## alpha-cesium chloride, oxygen-for-chlorine substitution (OCl), 1 in 16
PBE results
lattice parameter along the a axis: 4.188 angstrom
average distance from the dopant site to its 8 nearest neighbors: 3.545 angstrom
ΔV/V (per-atom volumes): -1.401 %

## Br1 La1 Se1 (Pnma), sulfur-for-bromine substitution (SBr), 25% S
PBE results
lattice parameter along the a axis: 7.985 angstrom
unit cell dimension b: 4.478 angstrom
unit-cell parameter c: 9.521 angstrom
ΔV/V (per-atom volumes): 0.062 %